Computed values

MgHg$_4$S$_4$Se in R3m, rhombohedral / PET-OMAD-S (machine-learned potential) / ΔE$_f$ -0.40 eV atom⁻¹